{"compound": "beta-Si3N4", "space_group": "P63/m", "system": "C on Si's site next to C on Si's site, in its lowest form at each charge", "method": "DD-r2SCAN", "remark": "not checked against measurements", "relaxation volume (charge +1, Fermi level at the valence band top) [Å³]": -15.1, "relaxation volume (charge +1, Fermi level at the conduction band bottom) [Å³]": -12.8}
{"compound": "Sb", "space_group": "R3̄m, no. 166", "system": "brittle cleavage parallel to the (011̄2) crystallographic plane, A7 phase, cleavage across the 2.92 Å interlayer gap", "method": "r2SCAN", "density of broken bonds [per nm²]": 10.0, "longitudinal elastic stiffness along the plane's normal [GPa]": 110}
{"compound": "gas-phase dissociative electron capture by Ir(allyl)(CO)₂ to the Ir(CO)₂⁻ anion + allyl radical", "method": "CCSD(T)//ωB97X-D3(BJ)", "remark": "not checked against measurements", "thermochemical threshold energy at 0 K [eV]": 1.38}
{"compound": "(K,Nb)-substituted perovskite CaTiO₃ with 1 K_Ca and 1 Nb_Ti in a 8-f.u. cell", "system": "single quasirandom supercell, lattice fixed at its zero-stress parameters, P1 symmetry, a ≤ b ≤ c in pseudocubic notation, single-domain state at 0 K", "method": "PBEsol", "remark": "the same calculation in r2SCAN+rVV10 missed its lab check; the perovskite cell's tilts and polarity may come from its cation order; the cell is polar, so this may be a frozen ferroelectric's response; r2SCAN+rVV10 overestimates undoped CaTiO3's permittivity", "lowest principal static permittivity": 88.9, "middle principal static permittivity": 190, "highest principal static permittivity": 235}
{"compound": "interstitial N at the coincidence interface of NiAl(110) with N-terminated wurtzite AlN(000-1)", "system": "one solute atom per 0.93 nm², matched at 8:11 surface cells, rotated by 12.4°, AlN strained by 3.7% and -2.7%", "method": "r2SCAN", "remark": "not checked against measurements; an idealized interface, with no sites tried inside the AlN; on the faces it's nearly two separate defects; the conductor would break within itself first; includes a transfer of charge that parted faces wouldn't have", "free-surface segregation energy from an interstitial site in bulk NiAl (negative if bound) (solute on the AlN fracture surface) [eV]": -1.54}
{"compound": "H/InN(0001), with the reaction site excluded from the H coverage", "system": "reaction GaCH3(g) + NH2* → NH(GaH(CH3))* (insertion in a surface bond) at a surface In atom, three-quarters of the surface atoms H-terminated, an adjacent In among them, A = 1.30 nm² per cell", "method": "rev-vdW-DF2//r2SCAN+rVV10", "remark": "not checked against measurements; the surface rearranged as it relaxed", "reaction energy (from the separated reactants to the product) [eV]": -1.33}
{"compound": "3C-SiC", "space_group": "F-43m", "system": "Mg on Si's site, 3C polytype, charge -1, spin 1/2, about C3v symmetry, nucleus: Si with 4 C at 1.86 to 1.89 Å, 1.86 Å from the atom with the most spin, mean of 3 alike", "method": "PBEsol on HSE06 geometries", "net spin on the atom (in its Voronoi cell) [electrons]": 0.008}
{"compound": "a 5-atom Pt cluster on monolayer 1T-PtSe2", "system": "lowest heaped or upright form", "method": "r2SCAN+rVV10", "shortest Pt-Pt distance within the cluster [Å]": 2.53, "shortest distance to a surface Se atom [Å]": 2.32, "net Bader charge on the cluster [e]": -0.26, "net Hirshfeld spin moment on the cluster [μB]": 1.8, "adhesion energy against the free cluster frozen in this shape (positive if bound) [eV]": 6.25}
{"compound": "a-InGaZnO (In:Ga:Zn = 3:2:1)", "system": "O atom (bonded to 3 In and 1 Zn; 3.87 Å from the defect) at an O vacancy holding one H (charge -1; as H on metal; the missing O was bonded to 2 In, 1 Ga and 1 Zn; nearest metals Ga at 1.6 Å, In at 2.1 Å, In at 2.2 Å, Zn at 2.9 Å and Zn at 3.0 Å)", "method": "r2SCAN", "remark": "not checked against measurements; a learned potential made the glass; it may ionize in a larger cell; metals trap two of the electrons, and in HSE06 such forms are almost never as stable as charge +1; without the cell's charged background, about 0.2 eV higher per unit of positive charge; with the core hole its sign may differ", "initial-state O 1s binding-energy shift (relative to its element's mean in the defect-free film) [eV]": -0.62, "initial-state O 1s binding-energy shift (relative to the same atom without the defect) [eV]": -0.06}
{"compound": "amorphous SiOₓ with x = 1.75 (modelled as Si40O70)", "system": "reaction Si-O + HBr → Si-Br + H-O of one molecule with one Si-O bond, at one 1.62 Å bond picked as typical, with the attacked Si bonded to 4 O, and the leaving O to 2 Si at an angle of 127° to the bond", "method": "PBE0-D3(BJ) on r2SCAN+rVV10 geometries", "remark": "not checked against measurements; the glass is a bond-switching model", "energy of the molecule beside the bond before it reacts (relative to the free gas and the empty glass) [eV]": -0.17}
{"compound": "amorphous In-Ga oxide (In:Ga = 1:5)", "system": "In atom (bonded to 6 O; to 5 O without the defect; 2.98 Å from the defect) at interstitial H (charge -1; as a hydroxyl; nearest metals In at 2.5 Å, Ga at 2.6 Å, Ga at 2.6 Å, In at 3.0 Å and Ga at 3.2 Å)", "method": "r2SCAN", "remark": "not checked against measurements; a learned potential made the glass; metals trap two of the electrons, and in HSE06 such forms are almost never as stable as charge +1; without the cell's charged background, about 0.2 eV higher per unit of positive charge; with the core hole its sign may differ", "initial-state In 1s binding-energy shift (relative to its element's mean in the defect-free film) [eV]": -0.21, "initial-state In 1s binding-energy shift (relative to the same atom without the defect) [eV]": -0.12}
{"compound": "a-InGaZnO (In:Ga:Zn = 1:1:4)", "system": "Zn atom (bonded to 3 O at 1.83 to 1.96 Å), sample 5, generated by quenching, no defect introduced", "method": "HSE06 on r2SCAN geometries", "remark": "such values missed their lab check; a learned potential made the glass", "quadrupole coupling C_Q of ⁶⁷Zn [MHz]": 57.3}